CuIn3P2Te2 in P-4m2 by r2SCAN+rVV10 → ΔE_hull 12 meV/atom, cohesive energy 3.35 eV/atom, density 5.46 g cm⁻³, formation energy E_f calculated with spin–orbit coupling (SOC) -0.328 eV/atom
ZnVO3 (zinc vanadium oxide) in P-1 by r2SCAN → net magnetic moment μ 0.2 μB/atom
InGeSe3 in P-31m, (10-12) slab, Se-terminated, with Se, InGe, Se and Se beneath by r2SCAN+rVV10 → vertical relaxation of surface selenium (negative towards the centre of the slab) -0.06 angstrom
Tl2Pb(SeO4)2 in R-3m, (10-11) slab, terminated by half a layer of Pb, with Tl beneath by r2SCAN+rVV10 → isotropic surface stress f (tensile positive) 0.3 N/m